Calculated properties

When cubic Al1 Co1 Hf1 Ru1 [F-43m, no. 216] is calculated with DFT-r2SCAN, the bulk modulus is 205 GPa.
When monoclinic Ge1 H2 Rb1 [C2, no. 5] is calculated with MACE-MPA-0 (machine-learned potential), the bulk modulus is 11 GPa.
We ran DFT-PBEsol on monoclinic As4 In2 Sr3 [C2/m, no. 12] and found that its bulk modulus is 24 GPa.
When V2MoRu [P4/mmm] is calculated with DFT-r2SCAN, the bulk modulus is 259 GPa.
When CaAg2Se2 [P-3m1] is calculated with DFT-r2SCAN, the bulk modulus is 57 GPa.
We ran DFT-PBEsol on rhombohedral Pt3 Se8 [R-3, no. 148] and found that its bulk modulus is 14 GPa.
When rhombohedral N2 O2 Pt1 [R-3m, no. 166] is calculated with MACE-MPA-0+D3(BJ) (machine-learned potential), the bulk modulus is 52 GPa.
When tetragonal Cl5 Cs2 Tl1 [I4mm, no. 107] is calculated with PET-OMAD-S (machine-learned potential), the bulk modulus is 10 GPa.
When AgSc2In [Pmmm] is calculated with MACE-MPA-0 (machine-learned potential), the bulk modulus is 65 GPa.
We ran PET-OMat-S (machine-learned potential) on triclinic Cu1 Ga1 Hg2 S1 Se1 Te2 [P1, no. 1] and found that its bulk modulus is 45 GPa.
When monoclinic Al1 B2 In1 N4 [Pm, no. 6] is calculated with PET-MAD-S 1.6 (machine-learned potential), the bulk modulus is 243 GPa.
When VTlF3 [Pm-3m] is calculated with PBEsol+U, the bulk modulus is 81 GPa.
We ran MACE-MPA-0 (machine-learned potential) on cubic Mg2 N1 Sc6 [Fm-3m, no. 225] and found that its bulk modulus is 64 GPa.
When rhombohedral La2 O6 Pb1 Sn1 [R-3, no. 148] is calculated with DFT-PBEsol, the bulk modulus is 93 GPa.
When hexagonal Al3 Li2 Sr1 [P6/mmm, no. 191] is calculated with HISS, the bulk modulus is 43 GPa.
We ran SevenNet-l3i5 (machine-learned potential) on TiGeSi2O8 [Immm] and found that its bulk modulus is 232 GPa.
When tetragonal Au1 Li1 Zr2 [P4/mmm, no. 123] is calculated with DFT-PBEsol, the bulk modulus is 101 GPa.
When orthorhombic Cd1 Hf1 Mg5 O8 [Immm, no. 71] is calculated with MACE-MPA-0 (machine-learned potential), the bulk modulus is 121 GPa.
We ran PET-OMAD-S (machine-learned potential) on cotunnite-type PbBr2 [Pnma] (at 2 GPa) and found that its bulk modulus is 35 GPa.
When ZnN2F2 [C2/m] is calculated with HSE06+D3(BJ), the bulk modulus is 24 GPa.
We ran MACE-MPA-0 (machine-learned potential) on tetragonal Cd2 Se1 Te3 Zn2 [P-4m2, no. 115] and found that its bulk modulus is 42 GPa.
We ran DFT (LDA) on trigonal Ga2 In2 S3 Se1 [P3m1, no. 156] and found that its bulk modulus is 34 GPa.
We ran PET-OMAD-S+D3(BJ) (machine-learned potential) on monoclinic P1 S2 Se2 Tl1 [C2, no. 5] and found that its bulk modulus is 28 GPa.
We ran DFT-PBEsol on monoclinic PdAs2 (palladium diarsenide) [C2/c, no. 15] and found that its bulk modulus is 90 GPa.
When trigonal Al1 B1 P1 Sb1 [P3m1, no. 156] is calculated with DFT-PBEsol, the bulk modulus is 91 GPa.
When tetragonal Mo1 Ni2 Ru1 [P4/mmm, no. 123] is calculated with MACE-MPA-0 (machine-learned potential), the bulk modulus is 240 GPa.
We ran DFT-r2SCAN on Cd3SnS3Se [R3m] and found that its bulk modulus is 73 GPa.
We ran DFT-HSE06 on orthorhombic Au1 Ca1 Cu1 [Imm2, no. 44] and found that its bulk modulus is 62 GPa.
When In5Ga2Sb7 [R3m] is calculated with PET-OMAD-S (machine-learned potential), the bulk modulus is 42 GPa.
We ran DFT-PBEsol on tetragonal Hg1 Pt1 Ti1 [P4/nmm, no. 129] and found that its bulk modulus is 129 GPa.
When Hg4S3Se [P3m1] is calculated with PET-MAD-S 1.6 (machine-learned potential), the bulk modulus is 52 GPa.
We ran DFT-r2SCAN on 4H-copper [P63/mmc, no. 194] and found that its bulk modulus is 161 GPa. In the lab, Cu (Fm-3m) shows a bulk modulus of 137.8 GPa.